Simulation summary

Formula  Space group  System  Theory  Electron effective mass [m_0]
LiSrIn3P4  P-43m  -  DFT (PBEsol)  0.05
BaSnP₂O₈  C2/m, #12  -  DFT (PBEsol)  0.65
Lu₂Ge₂O₅  P3̄m1, #164  pressurized to 4 GPa  DFT (PBE)  0.36
W₃S₅Se  -  freestanding sheet, uniaxial strain of +1.5% parallel to the shortest primitive vector  DFT (r2SCAN)  0.29